formula, space group, method, remark, mixing enthalpy with respect to I4/mmm Sr2VO4 and I4/mmm Ba2VO4 [meV per atom]
V2SrBa3O8, "Amm2, No. 38", vdW-DF, doubtful: it includes the strain energy of another functional's geometry, 10.02